First-principles data

At the r2SCAN with HSE06 band edges level, a magnesium substitutional on neodymium in Ruddlesden–Popper Nd2Ti2O5S2 (Δμ at the growth limit of lowest defect ΔHf) (remark: further charges may be stable) shows an E_f(q = 0, EF = E_VBM) of 2.23 eV and an E_f(q = -1, EF = E_VBM) of 2.51 eV.
At the HSE level, the (310) facet of Zn2SnO4 in Cmmm, No. 65 (top layer half a plane of O, then Zn, half a plane of O and Sn, from the bulk band edges) shows an electron affinity (EA) of 6.2 eV. Experiment gives Zn2SnO4 (Fd-3m) an electron affinity of 4.33 eV.
At the r2SCAN+rVV10 level, the (0001) facet of Ca5Sb3 in P6_3/mcm, No. 193 (top layer half a plane of Ca, then Ca3Sb3) shows a surface energy per unit area of 0.6 J m-2.
According to r²SCAN, the (10-11) surface of TiTaGaC in P63mc (ending in half a plane of C over Ga and Ta) has an electron work function of 4.5 eV.
At the r²SCAN level, the (001) facet of CaY2S4 in Pnma, No. 62 (top layer S, then Y) shows a mean in-plane tensile surface stress of 0.2 N/m.
According to r²SCAN, BaMn3(PO4)3 in Imma, No. 74 has a net magnetization of 0.0 μ_B/atom.
According to r²SCAN, the (010) surface of SrP2 in P21/c (ending in half a plane of Sr over P) has a surface energy per unit area of 0.6 J m-2.
According to r2SCAN with HSE06 band edges, a ruthenium substitutional on carbon in 3C-SiC in F-43m, No. 216 (remark: further charges may be stable) has an unpaired-spin count for q = +2 of 2 and an unpaired-spin count for q = 0 of 0.00.